Computed values

When a Ga atom (bonded to 4 O; 3.12 Å from the defect) at an O vacancy holding two H (charge 0; as two H on metals; the missing O was bonded to 3 In and 1 Zn; nearest metals Zn at 1.9 Å, In at 2.2 Å, In at 2.2 Å, In at 2.3 Å and Zn at 3.0 Å) in amorphous InGaZnO4 is calculated with HSE06 on r²SCAN geometries (remark: such values missed their lab check; a learned potential made the glass), the gallium-71 quadrupolar coupling C_Q is 9.6 MHz.